Computed values

Q: What does GGA-PBEsol give for a Re dopant on a Lu site in fergusonite LuO4Ta (space group No. 15) (1 of 4 replaced)?
A: The substitution energy is 9.74 eV.

Task: estimate the r²SCAN result for a C dopant on a N site (next to 2 Nb, 1 Ti and 3 W) in orthorhombic N4NbTiW2 (space group No. 38) (1 of 12 replaced).
Answer: substitution energy 0.33 eV

Task: estimate the GGA-PBEsol result for a Sn dopant on a Sb site in cubic SbSr4Te3 (space group No. 221) (1 of 4 replaced).
Answer: substitution energy 1.01 eV

Q: What does r²SCAN give for a Ru dopant on a Fe site (next to 8 Co and 6 Fe) in trigonal Co5Fe6Pt (space group No. 164) (1 of 18 replaced)?
A: The substitution energy is 0.72 eV.

Q: What does HSE give for a Zn dopant on a Si site in α-cristobalite O2Si (1 of 8 replaced)?
A: The substitution energy is 10.29 eV.

Task: estimate the rVV10 result for a Sb dopant on a Mo site (site 1 of 3) in monoclinic ordered W0.25Mo0.75S0.25Se1.75 (space group No. 6) (1 of 12 replaced) (remark: doubtful).
Answer: substitution energy 4.20 eV

Q: What does r²SCAN give for a Pb dopant on an In site (site 2 of 3) in monoclinic Al2As6GaIn3 (space group No. 8) (1 of 9 replaced)?
A: The substitution energy is 1.54 eV.

Q: What does HSE give for a Pb dopant on an Al site in tetragonal AlPt3 (space group No. 127) (1 of 8 replaced)?
A: The substitution energy is 2.79 eV.

Task: estimate the GGA-PBEsol result for Fe substituting for V in VSe (space group Cmcm) (1 in 16).
Answer: substitution energy 1.10 eV

Q: What does r²SCAN give for a Li dopant on a W site in tetragonal O3W (space group No. 113) (1 of 8 replaced)?
A: The substitution energy is 9.05 eV.

Task: estimate the MACE-MPA-0 (machine-learned potential) result for an O dopant on a N site in tetragonal MgN2Ta (space group No. 141) (1 of 16 replaced).
Answer: substitution energy -1.99 eV

Q: What does GGA-PBEsol give for a H dopant on an O site (site 1 of 4) in orthorhombic GaLa3O6 (space group No. 36) (1 of 24 replaced)?
A: The substitution energy is 5.11 eV.